crystal, case, theory, remark, average interfacial Ir-Si bond length (added atoms to substrate) [Å]
fcc Ir(100) under a thin melt-quenched SiC layer, "layer of 44 atoms per nm², mean of 2 samples, 118 Å² surface cell", r²SCAN, a learned potential made the layer, 2.42